First-principles data

Calculations on a (010) slab of CdMgS2 (thickness ≈ 13 Å, Sn substituted for the outermost Mg) with MS1 yield an IP of 3.86 eV.
Calculations on Fe2Ni4Pt [Cm, monoclinic] with PET-OMat-S (machine-learned potential) yield an E_f of -0.08 eV per atom.
With r²SCAN, we obtain for a neutral Nb vacancy (VNb) in a sheet of InNbO3 (simulation box of 30 atoms) (remark: doubtful: differences from other cells or methods may come from unequal k-meshes, smearings or other settings) a largest single-site spin moment (m_max) of 0.160 Bohr magnetons.
With rev-vdW-DF2, we obtain for a (1 1 0) slab of As4In2Sr3 [C2/m, monoclinic] (12.1 Å thick layer) an electron affinity of 3.09 eV.